First-principles data

Task: estimate the HISS result for V_N near the SiO2/Si3N4 interface (interface 2, depth 6.2 Å into a-Si3N4, 3 silicon neighbors) (remark: one site in one model; a nearby site is lower; a lower state of another sort isn't counted; includes a wider rearrangement of the stack; not converged with the cell's size; the same calculation in HSE06 missed its lab check).
Answer: Et − Ev (+3/+1), a-Si3N4 1.14 eV